Simulation summary

tetragonal Al₃Fe₂Mn [P4/mmm] by PBEsol → bulk elastic modulus 176 GPa
zinc-blende cadmium selenide [F4̄3m], +2.25% [111] uniaxial strain, lateral dimensions fixed by Stillinger-Weber (force field) → strain energy 4.332 meV atom⁻¹, σ_uniaxial (tensile > 0) 2.204 GPa